First-principles data

GdB₂C (space group Pbam, orthorhombic), temperature: 300, mass of: Gd, mass: 45.0 / Boltzmann equation in PET-OMat, on a structure that the potential relaxed and DFT didn't, with Gd's mass set to 45 (remark: without scattering by electrons or spins; metallic, and in good metals electrons carry most of the heat; the lattice part leaves out scattering by electrons, so may be too high) / MLIP-based phonon thermal conductivity in the b direction at 300 K from Boltzmann transport theory with one element's mass artificially altered: 40.23 W/m·K / lattice thermal conductivity along the c axis at 300 K (BTE, machine-learning potential) with the atomic mass of one element changed: 32.23 W/m·K